{"compound": "acid hydrolysis of the Nb–N bond by aqueous H₃O⁺ in the NbO(OH)₂-NHNbO(OH)₂ cluster model of an oxidized niobium nitride surface", "system": "hydrolysis reaction, 3 additional explicit waters, etchant concentration 1 mol/L", "method": "r2SCAN-D4/SMD//B3LYP-D4", "remark": "this method missed its lab check; rough, as its top isn't a saddle; the metal has fewer neighbors than in many solids, so may react far more easily than its film; the metal may hold too few waters; ωB97M-V's barriers on metals are below measured ones; forms with a further bridge, which can be much lower, were left out", "Gibbs free energy barrier at 25 °C (largest rise from the reactants or any preceding minimum) [kJ/mol]": 28.4, "log10 k (Eyring, per bond, k in s⁻¹, 25 °C, 1 M etchant)": 7.8}
{"compound": "gaseous GeCl2(PH3)", "system": "name: dichloro(phosphine)germanium", "method": "r2SCAN-D4//ωB97X-D3(BJ)", "remark": "not checked against measurements", "vertical ionization energy [eV]": 9.01, "IP_ad [eV]": 8.47, "EA_ad (anion is a loosely bound fragment complex) [eV]": 1.27, "VDE of the anion (dissociated into weakly bound fragments) [eV]": 1.87}